First-principles data

Crystal & Space group & System & Theory & Mean atomic volume [Å^3/atom] \\
\hline
As$_2$In$_5$N$_2$P & R3m & biaxial ε$_∥$ = +2.4%, (0001) plane & HSE06 & 23.0 \\